Q: What does PET-OMat-S (machine-learned potential) give for YSc2N3 (Cmcm) (-1.5% uniaxial strain along [010])?
A: The strain energy is 1.053 meV/atom and the σ (uniaxial, tension positive) is -1.401 GPa.

Task: estimate the HSE06@PBE result for AlBN2 (P3m1) (-2.4% biaxial strain in the (0001) plane).
Answer: calculated smallest valence-to-conduction band gap at the same k-point 6.624 eV

Task: estimate the PET-OMat-S (machine-learned potential) result for a two-dimensional (2D) nanosheet of Ga4Te2SeS (strained +1.2% along both in-plane axes).
Answer: strain energy 2.287 meV/atom and average in-plane stress σ_2D (+ tensile, − compressive) 0.886 N/m

Task: estimate the rev-vdW-DF2 result for Mo3ReS8 (No. 25) ((010) biaxial strain, ε = +0.8%).
Answer: N(E) within ~0.4 eV of E_F 0.279 states/eV per atom, strain energy 1.447 meV/atom and average in-plane normal stress (+ tensile, − compressive) 1.733 GPa